Computed values

At the r2SCAN on HSE06 geometries level, S_P-S_P in 3C-GaP (charge +1, spin 1/2, about C2v symmetry, nucleus: P with 4 Ga at 2.35 to 2.36 Å, 9.7 Å from the atom with the most spin, mean of 4 alike) (remark: this charge is never the stable one; the isotropic part lacks core polarization) shows a ³¹P Fermi contact hyperfine constant of 8.59 MHz and a ³¹P anisotropic hyperfine coupling constant b (A∥ = a + 2b) of 0.20 MHz. At the r2SCAN on HSE06 geometries level, the In_P defect in cubic InP [F-43m, No. 216] (charge +2, spin 1, about C3v symmetry, nucleus: P with 4 In at 2.54 to 2.59 Å, 3.99 Å from the atom with the most spin, mean of 3 alike) (remark: the ground state is unsure; the isotropic part lacks core polarization) shows a ³¹P Fermi contact hyperfine constant of 28.7 MHz and a ³¹P anisotropic hyperfine coupling constant b (A∥ = a + 2b) of 8.46 MHz.